DFT results

The S–S complex (S_O–S_O) in monoclinic HfO2 in P2_1/c (q = 0, 3-fold coordinated O site, host O–Hf bond lengths 2.04–2.14 Å) was studied in r2SCAN meta-GGA, where its q_Bader(Hf) for one atom 3.0 Å from the defect center equals 2.58 e, its q_Bader(O) for one atom 3.4 Å from the defect center equals -1.30 e, its q_Bader(O) for one atom 3.7 Å from the defect center equals -1.33 e, its q_Bader(O) for one atom 3.8 Å from the defect center (lower of 2 distinct values at this distance) equals -1.36 e, its q_Bader(O) at 3.8 Å from the defect centre (mean of 2 atoms, higher-valued of 2 distinct sets there) equals -1.29 e and its q_Bader(Hf) for one atom 3.9 Å from the defect center equals 2.55 e.